DFT results

Q: What does r2SCAN on HSE06 geometries give for a defect pair of Y substituting for Zr and F substituting for O (YZr–FO) in HfZrO4 in No. 7 (polar orthorhombic phase, Hf and Zr in alternate (001) planes, charge -1, spin 1/2, on the O site with 1 Hf and 2 Zr at a mean 2.11 Å, about C1 symmetry, nucleus: Hf with 7 O at 2.06 to 2.23 Å, 3.39 Å from the atom with the most spin) (remark: this charge is never the stable one)?
A: The Voronoi spin population of the atom is 0.023 electrons.

Task: estimate the LAK on r2SCAN geometries result for an O atom (neighbours Ga at 1.84 Å (which has 3 O), Ga at 1.88 Å (4 O), Ga at 1.93 Å (5 O); 2.86 Å from the defect) at an O vacancy holding one H (charge 0; as H on metal; the missing O was bonded to 2 Ga and 1 Zn; nearest metals Ga at 1.8 Å, Zn at 2.0 Å, Ga at 2.4 Å, Ga at 2.6 Å and Zn at 3.2 Å) in a-Ga-Zn-O (cation ratio Ga:Zn = 2:1) (remark: not checked against measurements; a learned potential made the glass; it may ionize in a larger cell; this form is never the stable one in HSE06).
Answer: ¹⁷O a_iso -44.7 MHz, ¹⁷O hyperfine coupling A_xx (smallest-magnitude principal value) -35.3 MHz, ¹⁷O HFC tensor principal value of intermediate magnitude -35.6 MHz and largest-magnitude ¹⁷O A-tensor principal component -63.2 MHz

Q: What does unimolecular rate theory on ωB97M-V//PBE0-D3(BJ) give for gaseous Al(Me-amd)(C2H5)2 (10 Pa in 100 Pa of N2, Me-amd: N,N'-dimethylacetamidinate) (remark: this method missed its lab check on main-group rates)?
A: The log10 of the summed rate of all one-step unimolecular decomposition pathways in s⁻¹ at 400 °C is -2.7.

Q: What does RPBE//rev-vdW-DF2 give for the reaction AlCl* + H* → Al* + HCl* on Al/Cu-terminated θ-CuAl2(101)?
A: The reaction barrier referenced to the separately adsorbed reactants is 1.77 eV.